Crystal, Space group, Case, Theory, Result, experiment
Tl4Ga4S3Se5, P3m1, +2% biaxial strain in the (0001) plane, PET-MAD-S 1.6+D3(BJ) (machine-learned potential), volume 27 Å³/atom, -
rhombohedral NbTaAg2O6, R3, -, PBE0@PBE, theoretical band gap 4.7 eV, -
orthorhombic NbSb2O6, Pbca, -, LDA, density of states within about 0.4 eV of the Fermi level 0.278 states/eV per atom, -
orthorhombic SnZnMgO4, Imma, +3% biaxial strain in the (001) plane, PBEsol, lattice constant a 6.235 Å; lattice constant b 6.425 Å; lattice constant c 8.360 Å; density 5.402 g/cm³; mean distance to the nearest neighbour 2.039 Å; shortest distance from Zn to its first shell of neighbours 2.124 Å, -
HfTiO4, Cm, -, r²SCAN, lattice constant a 12.74 Å; lattice constant b 3.863 Å; lattice constant c 6.746 Å; density 6.080 g/cm³; mean distance to the nearest neighbour 1.908 Å; β of the conventional cell 107.2 °, HfTiO4 (Pbcn): density = 7.21 g/cm³
orthorhombic ordered Sn0.5Ge0.5O2, Cmmm, -3% uniaxial strain along [001], GW (G₀W₀@PBE), theoretical smallest direct gap 2.876 eV, -
hexagonal titanium monoselenide, P6_3/mmc, -1.2% biaxial strain in the (0001) plane, PBEsol, theoretical band gap 0.0 eV, -
trigonal Al3Pt2, P-3m1, -0.8% biaxial strain in the (0001) plane, MEAM (force field), "energy relative to the unstrained cell 2.158 meV/atom; mean in-plane stress, positive in tension -2.683 GPa", -